1. hafnium titanium vanadium oxide HfTi2VO8 [Cm, monoclinic]: LDA total magnetic moment per atom 0.1 μB per atom
2. Ni(001) surface, film thickness 8.7 Å: PBEsol total magnetic moment per atom 0.7 μB per atom
3. In, (001) film, about 7 Å thick, with Fe for the outermost In: PBEsol total magnetic moment per atom 1.3 μB per atom
4. α-MnS [Fm-3m], (001) surface, 15.3 Å film: PBE (remark: not the ground state) total magnetic moment per atom 2.3 μB per atom
5. RbMnTe2 [I-4m2], (100) surface, 6.5 Å film: PBEsol total magnetic moment per atom 1.0 μB per atom
6. potassium manganese phosphide KMnP [P4/nmm, tetragonal], (100)-oriented surface, film thickness 9.5 Å: PBE (remark: not the ground state) total magnetic moment per atom 0.7 μB per atom
7. Co-Al compound CoAl [R-3m, rhombohedral], (11-20)-oriented surface, film thickness 9.4 Å: PBEsol total magnetic moment per atom 0.4 μB per atom
8. Co-Cu compound CoCu [P-6m2, hexagonal]: PBE total magnetic moment per atom 0.8 μB per atom
9. iron boride FeB4 [Pnnm, orthorhombic], (010)-oriented surface, film thickness 5.3 Å: PBEsol total magnetic moment per atom 0.1 μB per atom
10. L12-ordered Fe3Pt: PBE total magnetic moment per atom 2.1 μB per atom; vs measured: saturation moment per atom 2.24 μB (Cu3Au type, 0 K, ordered state)
11. Mn-Co-Ni compound MnCo2Ni [Pmm2, orthorhombic], (110)-oriented surface, film thickness 8.2 Å: LDA total magnetic moment per atom 1.7 μB per atom
12. PdNi2 [P-3m1]: revPBE total magnetic moment per atom 0.6 μB per atom